Computed values

We ran r²SCAN+rVV10 on the etch step (*O)3SiF + HF(g) → (*O)2SiF2 + *OH (HF breaking the Si-O back bond, with a neighbouring group of the surface as the proton's relay) on amorphous SiO2 with 1.4 free OH per nm² (at the Si that starts bonded to F at 1.58, O at 1.63, O at 1.63 and O at 1.65 Å, whose 1.63 Å bond breaks, 1.45 nm² cell) (remark: one patch of a glass that a learned potential made; one site of one small amorphous model; other bonds change too; the surface is metastable, as it has a lower form) and found that its length of the newly formed Si–F bond in the product is 1.58 Å, its d(O–H), shorter of the two new bonds, product is 0.96 Å and its length of the longer of the two newly formed O-H bonds in the product is 0.96 Å.